When zinc-blende AlAs (space group F-43m) is calculated with HSE06 hybrid DFT, the As–Al distance to the 4 nearest Al neighbors is 2.46 angstrom and the force constant k of the As–Al stretch (4 nearest Al atoms) is 5.9 eV/Å².